Computed values

Calculations on a tantalum dopant on a molybdenum site in Cr3Si-type trimolybdenum silicide (1 in 24) with PET-MAD-S 1.6 (machine-learned potential) yield a substitution energy E_sub of -0.19 eV.
With r2SCAN+rVV10, we obtain for a cobalt dopant on a copper site in Ta4CuGa (I422) (1 in 4) a substitution energy E_sub of -0.28 eV.
With r2SCAN-L, we obtain for N substituting for S (site 4 of 5) in Sn2Mo2S7Te (Cm) (1 in 28) (remark: doubtful: it includes the strain energy of another functional's geometry) a substitution energy E_sub of 1.19 eV.
Calculations on a chlorine dopant on a sulfur site (next to 1 Re and 2 W) in a sheet of TaWReS6 (1 in 30) with TM (remark: doubtful: it includes the strain energy of another functional's geometry) yield a substitution energy E_sub of 1.32 eV.
Calculations on C substituting for N (next to 3 Mg and 3 Ta) in Mg4Ta3MnN8 (R-3m) (1 in 16) with r²SCAN yield a substitution energy E_sub of 1.87 eV.
With r²SCAN, we obtain for a manganese dopant on a chromium site in L21 CrCo2Ga (1 in 8) a substitution energy E_sub of -0.64 eV.
Calculations on a cobalt dopant on a tin site in černýite (copper cadmium tin sulphide) (1 in 4) with GGA-PBEsol yield a substitution energy E_sub of 1.02 eV.
With GGA-PBEsol, we obtain for a gallium dopant on an aluminum site (8-fold site) in Ir5ZnAl4 (P4/mmm) (1 in 16) a substitution energy E_sub of 1.09 eV.